Calculated properties

With r²SCAN+U, with Gd³⁺ and U = 5 eV, we obtain for CaGdSb [I4/mmm] (U: 5, valence: 3) a position of the highest filled 4f level by r2SCAN+U of -8.2 eV and a position of the lowest empty 4f level by r2SCAN+U of 3.6 eV. With PBE0, we obtain for RaCaDy4O8 [Pmc21] (remark: without LO-TO splitting) a highest zone-center phonon of 638 cm⁻¹. Calculations on AuIn3O6 [P-1] with r2SCAN meta-GGA yield a volume of 12 Å³ per atom. With r²SCAN+rVV10, we obtain for the (100) surface of TlBi2Te [P4/mmm] a surface energy of 0.4 J/m². With r²SCAN+rVV10, we obtain for Pt7Au2 [P-31m] a volume of 16 Å³ per atom. As measured, MgGeP2 (sphalerite, F-43m) has a band gap of 2.0 eV and a density of 2.92 g/cm³ (298 K, X-ray). With HSE06+D3, we obtain for magnesium germanium phosphide [I-42d] a computed least direct gap of 2.00 eV, a computed band gap with spin-orbit coupling of 1.99 eV, a density of 3.11 g/cm³ and an energy above competing phases of 27 meV/atom. With r2SCAN meta-GGA, we obtain for the (001) surface of KCaBiCl6 [P21] an ionization energy of 8.0 eV. With DD-r²SCANH with spin-orbit coupling, we obtain for InO [I4/mmm] an excess of the least direct gap over the band gap by DD-r2SCANH of 0.00 eV. Calculations on NiAsO3 [P-31m] with r2SCAN meta-GGA yield a computed band gap of 1.9 eV. With r²SCAN+rVV10, we obtain for the (101) surface of Co3Ni13 [Amm2] a surface energy of 2.6 J/m². With r2SCAN meta-GGA, we obtain for the (111) surface of V2B [I4/m] a work function of 3.9 eV. Calculations on Pd2AgAl [P4/mmm] with linear response in r²SCAN yield an electron-phonon coupling λ in r2SCAN of 0.19.